First-principles data

compound & symmetry & case & theory & remark & magnetic moment of V at the site nearest the fault plane [Bohr magnetons] \\
\hline
cubic C & Fd$\bar{3}$m & V substituting for C at the (111) coherent twin boundary, charge state +1 & r²SCAN & the charge may not stay on the guest & 0.11 \\